compound  space group  case  theory  remark  result  lab value
MgZnO$_2$  Cm  -  LDA  -  formation energy -2.38 eV per atom  -
PbSe  Cmcm  sheet, 2 layers  LDA (VWN)  -  calculated smallest valence-to-conduction band gap at the same k-point 0.991 eV  bulk PbSe (rocksalt, Fm-3m): smallest direct gap 0.29 eV (300 K)
HfO2  Pca21  (100) surface, 7.9 Å film  GGA-PBE  -  CBM depth below vacuum 2.88 eV  HfO2 (phase not stated): electron affinity 2.7 eV
InGaAsSb  R3m  -  r²SCAN  -  DOS within ~0.4 eV of E$_F$ 0.082 states/eV per atom  -
K3NbSe4  R3c  -  GGA-PBEsol  -  average volume per atom 31.4 Å3/atom  -
Au$_3$Bi  Pmmn  (100) facet, 7.0 Å thin film  MS2  -  vacuum work function 4.61 eV  -
PtPd$_3$Ni$_2$Si$_3$  Amm2  neutral V$_{Ni}$, cell size N$_{atoms}$ = 36  r²SCAN  -  DOS within ~0.4 eV of E$_F$ 0.233 states/eV per atom  -
L12 yttrium trialuminide  -  -  r²SCAN  -  DOS within ~0.4 eV of E$_F$ 0.282 states/eV per atom  -
CuBiOTe  P4/nmm  -  LDA  doubtful  DOS within ~0.2 eV of E$_F$ 0.077 states/eV per atom  -
Al4SbPAs2  Pm  -  HSE06@PBE  -  calculated bandgap energy 1.31 eV  -
zinc germanium nitride  R3m  (11-20) facet, 4.8 Å thin film  GGA-PBE  -  E$_{surf}$ 1.22 J m⁻²  -
tantalum nitride  P-6m2  (11-20) facet, 5.8 Å thin film  PET-OMAD-S (machine-learned potential)  -  E$_{surf}$ 3.02 J m⁻²  -
1T-titanium diselenide  P-3m1  sheet, 1-layer slab  PBE+D3(BJ)  -  formation energy -1.00 eV per atom  -
Zr$_2$TiSnN$_4$Cl$_4$  Fmm2  sheet, number of layers: 3  HSE  doubtful  CBM depth below vacuum 4.89 eV  -
GeSi$_3$  P3m1  (11-20) facet, slab thickness 3.9 Å, H-passivated  LDA  -  CBM depth below vacuum 2.81 eV  -
Sn$_3$Ge$_3$Si$_4$  Cm  neutral Si$_{Ge}$ (next to 1 Ge and 3 Si), cell size N$_{atoms}$ = 30  GGA-PBEsol  -  average outward relaxation of the first-neighbor shell around the defect -0.043 angstrom; displacement d$_{max}$ of the most displaced host atom 0.046 angstrom  -
SnGeO4  Cmmm  neutral Sn vacancy, 24-atom cell, from the pure elements  AM05  doubtful: it includes the strain energy of another functional's geometry  formation energy E$_f$ 10.19 eV  -
keatite (SiO2)  P43212  -  GGA-PBEsol  -  lattice parameter a 7.510 angstrom; unit-cell parameter c 9.100 angstrom; mass density 2.333 g/cm³; mean nearest-neighbor separation 1.611 angstrom; shortest interatomic distance d$_{min}$ 1.608 angstrom  a = 7.46, c = 8.6 Å (keatite); SiO2 (amorphous, fused quartz glass): density 2.2 g/cm³ (293 K)
Zn$_2$STe  R3m  Ga$_{Zn}$ (next to 3 S and 1 Te), 25% Ga-doped  GGA-PBEsol  -  lattice parameter a 4.162 angstrom; unit-cell parameter c 19.45 angstrom; average distance from the impurity site to the 4 nearest atoms 2.516 angstrom; relative change in mean atomic volume 3.808 %  -
CaCuP  P6$_3$/mmc  (11-20) facet, 6.0 Å thin film  GGA-PBEsol  -  E$_{surf}$ 1.32 J m⁻²  -
indium monotelluride  Fm-3m  (001) facet, 9.4 Å thin film  r2SCAN+SOC  -  vacuum work function 4.44 eV  -
Ga6NP2As3  Cm  neutral P-on-As antisite (site 1 of 3), 36-atom cell, from the pure elements  r²SCAN  -  formation energy E$_f$ -0.23 eV  -
CoAu$_3$  Pm-3m  -  GGA-PBE  not the ground state  average volume per atom 16.6 Å3/atom  -
Ta$_2$VC$_3$  Immm  (001) facet, 18.5 Å thin film  GGA-PBEsol  -  vacuum work function 4.15 eV  -